| crystal | system | method | remark | contribution of the assigned motion to the band [%] |
|---|---|---|---|---|
| β-phase Si3N4 (0001) surface with areal densities of 6.0 OH/nm² and 6.0 NH/nm² | band of the bend of OH bonded to Si (mixed with the antisymmetric Si-N stretch of NH bonded to two Si; Si-O stretch of OH bonded to Si; the higher in wavenumber of 2 such; one mode per cell) at the reacting site after the step O-H* + HfCl4 → O-HfCl3* + HCl, computational cell 1.5 nm² in area | r2SCAN+rVV10 | the product may have lower forms | 33 |
| α-quartz SiO2(0001) surface with 9.7 geminal silanols/nm² | band of the bend of OH bonded to Si (mixed with the rock of CH3 bonded to Si; the lower in wavenumber of 2 such; one mode per cell) at the reacting site after the step O-H* + SiMe3(NMe2) → O-SiMe3* + HNMe2, computational cell 1.4 nm² in area | r2SCAN+rVV10 | the product may have lower forms | 44 |
| pristine Ru(0001) | band of the skeletal bend at CH bonded to two C and Ru (mixed with the bend of CH bonded to two C and Ru; skeletal bend at Ru bonded to two C and 9 Ru; the 2nd highest in wavenumber of 3 such; one mode per cell) at the reacting site after the step RuCp2 → Ru(C5H5)* + C5H5*, computational cell 1.0 nm² in area | r2SCAN+rVV10 | the product may have lower forms | 55 |
| hydroxyl-covered monoclinic ZrO2(001) with 7.5 bridged OH groups per nm² | band of the skeletal bend at Zr bonded to six O (mixed with the skeletal bend at Zr bonded to seven O; symmetric Hf-O stretch of O bonded to Hf and two Zr; one mode per cell) at the reacting site after the step O-H* + HfCl4 → O-HfCl3* + HCl, computational cell 1.1 nm² in area | r2SCAN+rVV10 | the product may have lower forms | 22 |
| hydroxylated α-Al2O3(0001), with 15.3 bridging OH per nm² | band of the bend of CH bonded to two C and Ru (mixed with the skeletal bend at CH bonded to two C and Ru; the 5th highest in wavenumber of 7 such; 3 modes per cell) at the reacting site after the step Ru(chd)(CO)3 → Ru(chd)(CO)2* + CO (chd = 1,3-cyclohexadiene), 1.4 nm² cell | r2SCAN+rVV10 | the product may have lower forms | 48 |
| amorphous InGaZnO4 surface carrying 6.9 × 10¹⁴ OH/cm² | band of the scissor of SiH2 bonded to N and O (mixed with the C-C stretch of CH3 bonded to C; one mode per cell) at the reacting site before the step O-H* + O-SiH2(NEt2)* → (O)2SiH2* + HNEt2 (earlier: SiH2(NEt2)2 binds at O-H and loses NEt2 as HNEt2), computational cell 1.2 nm² in area | r2SCAN+rVV10 | one small patch, and a learned potential made the glass | 17 |
| bare Mo(110) | band of the bend of CH bonded to two C and Ru (mixed with the C-C stretch of CH bonded to two C and Ru; the 3rd highest in wavenumber of 6 such; 2 modes per cell) at the reacting site after the step RuCp2 → Ru(C5H5)* + C5H5*, 1.1 nm² cell | r2SCAN+rVV10 | the product may have lower forms | 77 |
| Ir(111) with 0.25 ML of O in fcc hollows, (2×2) | band of the bend of CH bonded to two C and Ir (mixed with the C-C stretch of CH bonded to two C and Ir; the 3rd highest in wavenumber of 6 such; 2 modes per cell) at the reacting site after the step RuCp2 → Ru(C5H5)* + C5H5*, computational cell 1.0 nm² in area | r2SCAN+rVV10 | the product may have lower forms | 76 |
| H/Ge(100)-(2×1) at 1 ML coverage (one H on each dimerized Ge) | band of the scissor of CH2 bonded to C and N (mixed with the antisymmetric deformation of CH3 bonded to N; one mode per cell) at the reacting site after the step Ge-H* + Hf(NEtMe)4 → Ge-NEtMe* + HfH(NEtMe)3, computational cell 1.3 nm² in area | r2SCAN+rVV10 | the product may have lower forms | 54 |
| hydroxylated monoclinic HfO2(-111) slab carrying 2.3 bridging and 2.3 terminal OH groups per square nanometer | band of the twist of CH2 bonded to two C (mixed with the twist of CH2 bonded to C and Si; one mode per cell) at the reacting site after the step O-H* + Si(nPr)Cl3 → O-Si(nPr)Cl2* + HCl, computational cell 1.3 nm² in area | r2SCAN+rVV10 | the product may have lower forms | 63 |
| pristine Co(0001) | band of the skeletal bend at CH bonded to two C and Co (the higher in wavenumber of 2 such; 2 modes per cell) at the reacting site after the step aniline → NHPh* + H* (aniline dissociates at a bond to H), computational cell 0.8 nm² in area | r2SCAN+rVV10 | the product may have lower forms | 34 |
| H/Si(100)-(2×1) at 1 ML coverage (one H on each dimerized Si) | band of the antisymmetric deformation of CH3 bonded to C (2 modes per cell) at the reacting site after the step Si-H* + Ru(EtCp)(dmpd) → Si-Ru(EtCp)* + Hdmpd (dmpd = 2,4-dimethylpentadienyl), computational cell 1.2 nm² in area | r2SCAN+rVV10 | the product may have lower forms | 77 |
| hydroxylated h-La2O3(0001) (10.0 OH nm⁻²) | band of the Hf-O stretch of OH bonded to Hf and two La (mixed with the skeletal bend at La bonded to eight O; one mode per cell) at the reacting site after the step O-HfCl3* + H2O → O-HfCl2(OH)* + HCl (earlier: HfCl4 binds at O-H and loses Cl as HCl), computational cell 1.2 nm² in area | r2SCAN+rVV10 | one of several forms of this termination; the product may have lower forms; less sure, as it couples to atoms that were held | 39 |